First-principles data

Crystal  Symmetry  Case  Method  Result
Ru₂IrAg  #47  substitutional Pd on the Ru site, 25% Pd doping  PBE  length of lattice vector a 2.750 Å; unit-cell parameter b 3.859 Å; lattice constant c 5.681 Å; average distance from the dopant site to its 12 nearest neighbors 2.788 Å; relative change in mean atomic volume 0.933 %
MnZn  Pm-3m  Ni substituting for Mn, 25% Ni  PBEsol  length of lattice vector a 2.914 Å; average distance from the dopant site to its 8 nearest neighbors 2.523 Å; relative change in mean atomic volume -2.288 %
AgCu₄Al₅  #8  -  PBEsol  length of lattice vector a 12.19 Å; unit-cell parameter b 4.098 Å; lattice constant c 6.951 Å
TiSnS₂Te₂  #156  substitutional As on the S site (next to 3 Sn), 1 out of 8  r2SCAN+D3(BJ)  length of lattice vector a 3.728 Å; lattice constant c 12.86 Å; average distance from the dopant site to its 3 nearest neighbors 2.636 Å; relative change in mean atomic volume 0.435 %